Calculated properties

According to r²SCAN+SOC, the (1 0 0) surface of PtTe5 (P2/m, #10) (20.4 Å film) (remark: doubtful: it includes the strain energy of another functional's geometry) has a surface energy per unit area of 0.23 J m-2.
At the r²SCAN+SOC level, the (10-10) surface of Zn2RuZr3 (P-3m1, #164) (8.0 Å film) (remark: doubtful: it includes the strain energy of another functional's geometry) shows a surface energy per unit area of 1.77 J m-2.